Calculations on a surface Hf atom (bonded to 5 O, and to F of the adsorbate; 1.0 Å below the adsorbate-free surface's top heavy atom) beside reacted NF3 (split into NO (with O from the slab, with no bond to the surface) and 3 × F (on Hf)) on pristine (1̄11) facet of m-HfO₂ (0.76 nm⁻² coverage) with r2SCAN ΔSCF on r2SCAN+rVV10 geometries (remark: its lab check passed, but had no case like this; its calibration, in a metal, may not carry over; other products may be lower; less sure for a transition metal in a compound) yield an E_B(Hf 4f7/2) (adsorbate-free surface E_vac = 0, calibrated to one experimental line) of 22.09 eV. Calculations on a Hf atom (in Cl3Hf; bonded to 3 Cl, and to 2 O of the surface) of the adsorbed product of the step O-H* + HfCl4 → O-HfCl3* + HCl on hydroxylated anatase TiO₂(001) at a terminal OH coverage of 4.7 nm⁻² (0.78 nm⁻² coverage) with PBEsol ΔSCF on r2SCAN+rVV10 geometries (remark: its lab check passed, but had no case like this; the real surface's full reconstruction is left out; its calibration, in a metal, may not carry over; the product may have lower forms; less sure for a transition metal in a compound) yield an E_B(Hf 4f7/2) (adsorbate-free surface E_vac = 0, calibrated to one experimental line) of 21.94 eV. With HSE06 ΔSCF on r2SCAN+rVV10 geometries, we obtain for a Hf atom (in C8H21HfN2O2; bonded to O and 2 N, and to 2 O of the surface) of the adsorbed product of the step O-Hf(NEtMe)3* + glycol → O-Hf(NEtMe)2(OCH2CH2OH)* + HNEtMe (earlier: Hf(NEtMe)4 binds at O-H and loses NEtMe as HNEtMe) on α-cristobalite SiO₂ (101) with silanol number α_OH = 4.9 nm⁻² (single silanols) (0.61 nm⁻² coverage) (remark: its lab check passed, but had no case like this; its calibration, in a metal, may not carry over; the product may have lower forms; less sure for a transition metal in a compound) an E_B(Hf 4f7/2) (adsorbate-free surface E_vac = 0, calibrated to one experimental line) of 21.41 eV.